Within revPBE, RbAu5 (P6/mmm) is found to have a density of states within about 0.2 eV of the Fermi energy of 0.205 states/eV per atom.
SnGe2SiO8 (Pm) was studied in HSE06@PBE, where its theoretical bandgap energy equals 3.61 eV.
Within PBE+D3, SrIn2Al2 (Imm2) (remark: doubtful: it includes the strain energy of another functional's geometry) is found to have a formation enthalpy of -0.26 eV per atom.
Within PBEsol, YAl2N3 (Cmc21) (+1% uniaxial strain along [010]) is found to have a cell volume per atom of 12.4 Å3/atom.